## Ti:HfO2 in the non-polar Pbcn phase, 12.5% Ti on cation sites, epitaxially strained to the (001) plane of the polar phase at 0% biaxial strain, in its own lowest-energy orientation, single Hf28Ti4O64 SQS
r²SCAN+rVV10 results
CN_eff(Ti): 5.6
average bond length of Ti: 1.979 Å
CN_eff(Hf): 5.9
average bond length of Hf: 2.090 Å
CN_eff(O): 2.9
average bond length of O: 2.073 Å